First-principles data

## vanadium antimonate (C2/c, monoclinic)
the Bethe-Salpeter equation (on r²SCAN's bands) results
BSE binding energy of the lowest singlet exciton: 0.366 eV
energy offset ΔE of the lowest optically bright exciton from the lowest singlet state: 0.000 meV
total oscillator strength f<sub>tot</sub> of the first bright exciton: 2.17 per nm³
first bright exciton's oscillator strength in its most strongly absorbed polarisation: 6.5 per nm³
ΔE<sub>ST</sub>: 129.4 meV

## dipotassium oxide (P-62m, hexagonal)
the Bethe-Salpeter equation (on r²SCAN's bands) results
BSE binding energy of the lowest singlet exciton: 0.568 eV
energy offset ΔE of the lowest optically bright exciton from the lowest singlet state: 0.000 meV
total oscillator strength f<sub>tot</sub> of the first bright exciton: 0.41 per nm³
first bright exciton's oscillator strength in its most strongly absorbed polarisation: 1.2 per nm³

## RaBa2Cl6 (P-62m)
the Bethe-Salpeter equation (on r²SCAN's bands) results
BSE binding energy of the lowest singlet exciton: 0.649 eV
energy offset ΔE of the lowest optically bright exciton from the lowest singlet state: 0.000 meV
total oscillator strength f<sub>tot</sub> of the first bright exciton: 0.39 per nm³
first bright exciton's oscillator strength in its most strongly absorbed polarisation: 0.6 per nm³
ΔE<sub>ST</sub>: 49.3 meV

## RbClO4 (F-43m), gap: G0W0
the Bethe-Salpeter equation (on r²SCAN's bands) results
BSE binding energy of the lowest singlet exciton: 2.073 eV
energy offset ΔE of the lowest optically bright exciton from the lowest singlet state: 969 meV
total oscillator strength f<sub>tot</sub> of the first bright exciton: 2.85 per nm³
first bright exciton's oscillator strength in its most strongly absorbed polarisation: 2.9 per nm³
ΔE<sub>ST</sub>: 681.7 meV

## TlCaI3 (Cmcm)
the Bethe-Salpeter equation (on r²SCAN's bands) results
BSE binding energy of the lowest singlet exciton: 0.383 eV
ΔE<sub>ST</sub>: 120.1 meV

## Cs2KRhCl6 (Fm-3m)
the Bethe-Salpeter equation (on r²SCAN's bands) results
BSE binding energy of the lowest singlet exciton: 2.415 eV
ΔE<sub>ST</sub>: 424.3 meV

## HgMoO4 (I41/a)
the Bethe-Salpeter equation (on r²SCAN's bands) results
BSE binding energy of the lowest singlet exciton: 0.347 eV
energy offset ΔE of the lowest optically bright exciton from the lowest singlet state: 77 meV
total oscillator strength f<sub>tot</sub> of the first bright exciton: 0.16 per nm³

## mercury(II) fluoride (P-62m, hexagonal)
the Bethe-Salpeter equation (on r²SCAN's bands) results
BSE binding energy of the lowest singlet exciton: 0.271 eV

## Br2 Cl2 Cu1 Ga1 (C2, monoclinic)
the Bethe-Salpeter equation (on r²SCAN's bands) results
BSE binding energy of the lowest singlet exciton: 0.624 eV
energy offset ΔE of the lowest optically bright exciton from the lowest singlet state: 0.000 meV
total oscillator strength f<sub>tot</sub> of the first bright exciton: 0.16 per nm³
ΔE<sub>ST</sub>: 94.8 meV

## Li1 O4 Rh1 Ti1 (Imma, orthorhombic)
the Bethe-Salpeter equation (on r²SCAN's bands) results
BSE binding energy of the lowest singlet exciton: 0.387 eV
energy difference ΔE between the first non-dark singlet state and the lowest singlet state: 0.000 meV
ΔE<sub>ST</sub>: 219.7 meV

## Cl2 In1 N1 O2 (C2/c, monoclinic)
the Bethe-Salpeter equation (on r²SCAN's bands) results
BSE binding energy of the lowest singlet exciton: 2.786 eV
splitting between the lowest singlet exciton and the first bright exciton: 1645 meV
total oscillator strength f<sub>tot</sub> of the first bright exciton: 0.48 per nm³
first bright exciton's oscillator strength in its most strongly absorbed polarisation: 1.5 per nm³
ΔE<sub>ST</sub>: 1190.6 meV

## RbGaCl4 (Pnma), gap: G0W0
the Bethe-Salpeter equation (on r²SCAN's bands) results
BSE binding energy of the lowest singlet exciton: 1.622 eV
energy offset ΔE of the lowest optically bright exciton from the lowest singlet state: 294 meV
energy difference ΔE between the first non-dark singlet state and the lowest singlet state: 0.000 meV
total oscillator strength f<sub>tot</sub> of the first bright exciton: 0.93 per nm³
first bright exciton's oscillator strength in its most strongly absorbed polarisation: 2.8 per nm³
ΔE<sub>ST</sub>: 347.6 meV